DFT results

At the r2SCAN+rVV10 level, a surface Hf atom (bonded to 6 O; 0.8 Å below the adsorbate-free surface's top heavy atom) beside intact adsorbed iPrOH on bare monoclinic HfO2(001) (coverage 0.95 per nm²) (remark: the surface is metastable, as it has a lower form; at best metastable, as a reacted form is lower; a bond of the surface opens) shows a shortest bond length Hf-O of 2.03 Å and a longest bond length Hf-O of 2.23 Å.